Computed values

compound	symmetry	system	functional	surface energy γ [J/m²]
MgNiIr5CdB2	P2/m	(101) surface	r²SCAN	2.0
Ta3Ru8Al3Sn2	Pm-3m	(321) surface	r²SCAN+rVV10	3.0
Ba2Ca3Si2N6	P-1	(101) surface	r²SCAN	0.9
C₃Hf₂U	P-3m1	(01-13) surface plane	r²SCAN	2.0